Al$_2$AgCr (P4/mmm); r²SCAN; reflectivity for light of wavelength 450 nm 51 %; reflectivity for light of wavelength 550 nm 53 %; reflectivity for light of wavelength 633 nm 49 %; reflectivity for light of wavelength 650 nm 49 %